compound	symmetry	method	CIE L*	color coordinate a*	b* coordinate in CIELAB colour space	colour coordinate C* (CIELAB)
AuZn2Ga	P21/m	r²SCAN	87	0.00	-2	2
Y3Pt2CuIn3	P-62m	r²SCAN	78	-1	4	4
La8GeBi3Te4	R-3m	r²SCAN+rVV10	64	-1	-2	2
Ba3Pd4Sn4	Immm	r²SCAN	81	-3	16	16
Pd5In	Cmmm	r²SCAN	83	1	5	5
SrY2Ag2	P4/mbm	r²SCAN	80	-1	9	9
Y4AuSeS2	P2/m	r²SCAN	71	1	8	8
BaSrIrSi	R3m	r²SCAN+rVV10	74	-4	5	6
Ag9ZnGa2	P4/mmm	r²SCAN	95	-2	6	6
Sc2NiIr	P4/mmm	r²SCAN	69	7	9	12
La3Zn3In2	Cmcm	r²SCAN	80	0.00	1	1
SnTeSe4	P2/m	r²SCAN+rVV10	73	-2	-3	4
Sc4SiSe2S	P2/m	r²SCAN	67	-5	8	10
Sr3Mg2In7	R-3m	r²SCAN	84	0.00	-3	3
Y4Pt2Ga5	P2/m	r²SCAN	79	1	4	4
Ca2IrC2	P-3m1	r²SCAN	69	-4	-5	6
YTiSi3	P63/mmc	r²SCAN	75	0.00	0.00	1
GdNi7O12	Im-3	r²SCAN+U	58	6	-3	7
Ca6Pt5Ag	Cmmm	r²SCAN	86	1	10	10
Cu3Co3Se8	R-3m	r²SCAN	75	-5	6	8
YScPd2	P4/mmm	r²SCAN	74	7	20	21
TaNi5Zn4	P4/mmm	r²SCAN	81	1	11	11
Zn2Sn	Imm2	r²SCAN	89	0.00	-1	1
Sr3Ag4Sn4	Immm	r²SCAN	70	-2	-5	5
Nb6ZnSn	Cmmm	r²SCAN	82	-1	4	5
Ir2PtZn8	Cmmm	r²SCAN	81	-1	7	7
NaCl-type DySb	-	r²SCAN+rVV10	68	0.00	1	1
Cu6Au5Ge	Immm	r²SCAN	86	2	9	9
Ti2RhGa	P4/mmm	r²SCAN	79	-1	4	4
Zr2Be17	R-3m	r²SCAN	77	0.00	3	3
ThRh2	P63/mmc	r²SCAN	79	3	-1	3
Zr2PtAl3	R-3m	r²SCAN	78	-2	6	6